Q: What does LDA give for intermetallic Ta2GaAg5 [P-4m2] (remark: doubtful: it includes the strain energy of another functional's geometry)?
A: The ΔE_mix vs. I4/mmm TaGa3 and I4/mmm TaAg3 is 23.48 meV per atom.